Ag5SbS6 in C2/m by DFT-r2SCAN -> resistivity × MFP, worst axis 38.0 ×10⁻¹⁶ Ω m²